First-principles data

B2GP-PLYP-D3(BJ)//ωB97X-D3(BJ) run on the gas-phase dissociative ionization e⁻ + GeMe2I → GeMeI + CH3⁺ + 2 e⁻ (remark: not checked against measurements) finished: 0 K thermochemical limit for the reaction = 11.51 eV